Computed values

LAK on r2SCAN geometries gives a Zn atom (bonded to 4 O; 3.38 Å from the defect) at an O vacancy (charge 0; the missing O was bonded to 1 In, 1 Ga and 2 Zn; nearest metals Zn at 1.6 Å, Ga at 1.8 Å, Zn at 1.8 Å, In at 2.9 Å and Zn at 3.4 Å) in amorphous mixed oxide of indium, gallium and zinc in the atomic proportions 2:1:2 (remark: such values missed their lab check; a learned potential made the glass) a quadrupole coupling C_Q of ⁶⁷Zn of 37.0 MHz.

HSE06 on r2SCAN geometries predicts that a Zn atom (bonded to 4 O; 3.17 Å from the defect) at an O vacancy (charge +2; the missing O was bonded to 2 In and 2 Zn; nearest metals In at 1.6 Å, Zn at 2.8 Å, In at 2.8 Å, Zn at 3.2 Å and Zn at 3.2 Å) in indium zinc oxide (amorphous, 1 In per 3 Zn) (remark: such values missed their lab check; a learned potential made the glass; includes a lasting rearrangement of the glass) has a quadrupole coupling C_Q of ⁶⁷Zn of 28.7 MHz.

LAK on r2SCAN geometries predicts that a Zn atom (bonded to 5 O at 1.94 to 2.17 Å) in amorphous mixed oxide of indium, gallium and zinc in the atomic proportions 1:1:2 (undefected host, quenched structure no. 1) (remark: such values missed their lab check; a learned potential made the glass; the sign means little, as η is near 1) has a quadrupole coupling C_Q of ⁶⁷Zn of -24.1 MHz.

HSE06 on r2SCAN geometries predicts that a Zn atom (bonded to 5 O; 2.66 Å from the defect) at an O vacancy holding two H (charge +2; as one H on metal and a hydroxyl; the missing O was bonded to 3 In and 1 Zn; nearest metals In at 1.9 Å, In at 2.3 Å, Zn at 2.6 Å, In at 2.8 Å and In at 3.4 Å) in amorphous mixed oxide of indium, gallium and zinc in the atomic proportions 10:1:1 (remark: such values missed their lab check; a learned potential made the glass) has a quadrupole coupling C_Q of ⁶⁷Zn of -18.6 MHz.

HSE06 on r2SCAN geometries predicts that a Zn atom (bonded to 5 O; 3.03 Å from the defect) at an O vacancy holding one H (charge -1; as H on metal; the missing O was bonded to 3 In and 1 Zn; nearest metals Zn at 1.6 Å, In at 1.9 Å, In at 2.4 Å, In at 2.4 Å and Ga at 3.5 Å) in InGaZnO4 with an amorphous structure (remark: such values missed their lab check; a learned potential made the glass; metals trap two of the electrons, and in HSE06 such forms are almost never as stable as charge +1) has a quadrupole coupling C_Q of ⁶⁷Zn of 15.7 MHz.

r2SCAN gives a Zn atom (bonded to 4 O at 1.95 to 2.13 Å) in amorphous In-Ga-Zn oxide (In:Ga:Zn = 3:1:1) (defect-free, quenched sample 1) (remark: such values missed their lab check; a learned potential made the glass) a quadrupole coupling C_Q of ⁶⁷Zn of 25.0 MHz and a field-gradient asymmetry η of 0.58.

HSE06 on r2SCAN geometries gives a Zn atom (neighbours O at 1.92, 1.96, 1.99 and 2.20 Å; H at 1.69 Å; nearest metal Zn at 2.73 Å; 1.69 Å from the defect) at interstitial H (charge -1; as H on metal; nearest metals Zn at 1.7 Å, In at 1.9 Å, In at 2.6 Å, Zn at 2.7 Å and In at 3.0 Å) in amorphous mixed oxide of indium, gallium and zinc in the atomic proportions 2:1:1 (remark: such values missed their lab check; a learned potential made the glass; usually not the lowest form at this charge) a quadrupole coupling C_Q of ⁶⁷Zn of 17.6 MHz and a field-gradient asymmetry η of 0.20.

r2SCAN with semicore states gives a Zn atom (bonded to 4 O at 1.94 to 1.99 Å) in amorphous mixed oxide of indium, gallium and zinc in the atomic proportions 3:1:2 (undefected host, quenched structure no. 4) (remark: such values missed their lab check; a learned potential made the glass) a quadrupole coupling C_Q of ⁶⁷Zn of 11.7 MHz.

LAK on r2SCAN geometries gives a Zn atom (bonded to 4 O; 3.11 Å from the defect) at interstitial H (charge -1; as H on metal; nearest metals Zn at 1.7 Å, Zn at 1.8 Å, In at 2.8 Å, Zn at 2.9 Å and Zn at 3.1 Å) in indium zinc oxide (amorphous, 1 In per 1 Zn) (remark: such values missed their lab check; a learned potential made the glass; usually not the lowest form at this charge) a quadrupole coupling C_Q of ⁶⁷Zn of 24.7 MHz.

r2SCAN predicts that a Zn atom (bonded to 4 O at 1.99 to 2.05 Å) in amorphous mixed oxide of indium, gallium and zinc in the atomic proportions 5:1:6 (undefected host, quenched structure no. 4) (remark: such values missed their lab check; a learned potential made the glass) has a quadrupole coupling C_Q of ⁶⁷Zn of 15.7 MHz and a field-gradient asymmetry η of 0.48.

HSE06 on r2SCAN geometries gives a Zn atom (bonded to 4 O at 1.90 to 2.06 Å) in amorphous In-Ga-Zn oxide (In:Ga:Zn = 1:1:4) (defect-free, quenched sample 3) (remark: such values missed their lab check; a learned potential made the glass; the sign means little, as η is near 1) a quadrupole coupling C_Q of ⁶⁷Zn of -14.9 MHz.

r2SCAN predicts that a Zn atom (bonded to 4 O at 1.94 to 2.13 Å) in gallium zinc oxide (amorphous, 1 Ga per 2 Zn) (undefected host, quenched structure no. 1) (remark: such values missed their lab check; a learned potential made the glass) has a quadrupole coupling C_Q of ⁶⁷Zn of 24.4 MHz and a field-gradient asymmetry η of 0.76.